Calculated properties

[HISS] oxygen interstitial defect in a-Ga-Zn-O, Ga/Zn = 1/2, peroxide when q = 0, with d(O–Zn) = 1.92, 2.08 Å for one O, d(O–Ga) = 1.88 Å and d(O–Zn) = 2.03 Å for the other, ε_F at the CBM, O-rich limit (½O2 reference) (remark: a learned potential made the glass; not checked against measurements, and a related check on crystals missed; one site in one model; includes a lasting rearrangement of the glass): formation energy at charge -2 = -2.49 eV
[r²SCAN+rVV10] O2* on diamond(100)-2×1 with singly H-terminated dimer atoms, adsorbed as the whole molecule, 0.99 per square nanometre (remark: not checked against measurements): adsorption energy, defined as E(adsorbate/surface) − E(surface) − E(free adsorbate) = -0.11 eV
[harmonic transition-state theory on rev-vdW-DF2] conversion of the ring species cyclo[C(CH2CH3)CH2CH2CH2CH]* to cyclo[C(CH2CH3)CH2CH2CHCH]* with release of H* onto Co(0001) (remark: this method missed its lab check on barriers): log10 of the rate constant of the forward reaction in s⁻¹ at 200 °C = 10.3, log10 of the rate constant of the forward reaction in s⁻¹ at 300 °C = 10.8, log10 of the rate constant of the forward reaction in s⁻¹ at 400 °C = 11.2, common logarithm of the rate constant of the back reaction in s⁻¹ per site, at 300 °C and unit coverages = 8.4, log10 of the reactive sticking probability at 300 °C = 0.0
[r²SCAN+rVV10//rev-vdW-DF2] CH3N adsorbed on the Al/Rh termination of RhAl(110) (remark: the same calculation in rev-vdW-DF2 missed its lab check): E_f [CH4(g)/NH3(g)/H2(g) reference] = 0.77 eV
[scalar-relativistic r²SCAN] an isolated pair of neutral As and Tl atoms, lowest electronic state found, head-on collision, by centre-of-mass energy (remark: not checked against measurements; lacks spin-orbit coupling, which matters here): r_min at 1 eV = 2.014 Å, r_min at 3 eV = 1.884 Å, r_min at 10 eV = 1.669 Å, r_min at 30 eV = 1.438 Å, r_min at 100 eV = 1.172 Å
[r²SCAN-D4/SMD//B3LYP-D4] the aqueous reaction HF + SiF3(OB(OH)2) → SiF4 + B(OH)3, undissociated molecules at 1 mol/L in pure water, no explicit solvent (remark: ωB97M-V favors borates' fluorination far too much, to judge by measurements; the continuum hydrates HF too weakly): reaction Gibbs energy Δ_rG at 25 °C = -29.8 kJ mol⁻¹
[DD-r²SCAN + one-dimensional multiphonon theory with HSE06 coupling] Ga1 N1, W-on-Ga substitution (WGa), μ_tot(q = +3) = 0 μB, μ_tot(q = +2) = 1 μB (remark: other routes probably dominate; the repulsion is overstated; such values missed their lab check badly, and real capture can be far faster): σ_p (direct multiphonon, 300 K, q = +2) = 3.1e-24 cm²
[PBE0-D3(BJ)//ωB97X-D3(BJ)] gas-phase ion-pair formation e⁻ + HfCl3(NMe2) → HfCl3⁺ + NMe2⁻ + e⁻ (remark: not checked against measurements): thermochemical threshold at 0 K = 11.45 eV
[HSE06 on r²SCAN geometries] a-In-Zn-O (cation ratio In:Zn = 1:3), Zn atom (bonded to 5 O; 3.41 Å from the defect) at an O vacancy holding one H (charge -1; as H on metal; the missing O was bonded to 1 In and 3 Zn; nearest metals Zn at 1.5 Å, Zn at 1.7 Å, Zn at 1.8 Å, Zn at 2.6 Å and Zn at 2.9 Å) (remark: such values missed their lab check; a learned potential made the glass; metals trap two of the electrons, and in HSE06 such forms are almost never as stable as charge +1): C_Q(⁶⁷Zn) = 10.2 MHz
[RPBE//rev-vdW-DF2] reaction Ti(N(CH3)2)4(g) + 1/2 [AlI3]2(g) + 3/2 H2(g) → TiAl(s) + 2 HN(CH3)2(g) + 2 CH3NCH2(g) + 3 HI(g) (remark: this method missed its lab check, putting depositions too far uphill): E_elec(products) − E_elec(reactants) = 5.49 eV, free energy of reaction, ΔG_r, at 200 °C and a partial pressure of 1 bar for each gas = 2.39 eV, free energy of reaction, ΔG_r, at 300 °C and a partial pressure of 1 bar for each gas = 1.80 eV, free energy of reaction, ΔG_r, at 400 °C and a partial pressure of 1 bar for each gas = 1.22 eV
[harmonic transition-state theory on rev-vdW-DF2] scission of CH3CH(OH)CH2NCH2* into CH3CH(O)CH2NCH2* and H* on the (100) face of the δ phase of Ni2Si terminated by Ni (axes b < a < c) (remark: this method missed its lab check on barriers): log10 of the rate constant of the forward reaction in s⁻¹ at 200 °C = 4.9, log10 of the rate constant of the forward reaction in s⁻¹ at 300 °C = 6.1, log10 of the rate constant of the forward reaction in s⁻¹ at 400 °C = 6.9, common logarithm of the rate constant of the back reaction in s⁻¹ per site, at 300 °C and unit coverages = 1.4, log10 of the reactive sticking probability at 300 °C = 0.0
[r²SCAN-D4//ωB97X-D3(BJ)] reaction FSO3H(g) + e⁻ → OSFO2⁺(g) + H(g) + 2e⁻, parent molecule: fluorosulfonic acid (remark: not checked against measurements): thermochemical threshold at 0 K = 17.15 eV